At the r2SCAN+U level, a statistically disordered mixed crystal of Mg(V0.125Al0.875)2O4 (Fd-3m, No. 227) shows a mean nearest-neighbour V–O distance of 2.01 Å and a mean nearest-neighbour Al–O distance of 1.92 Å.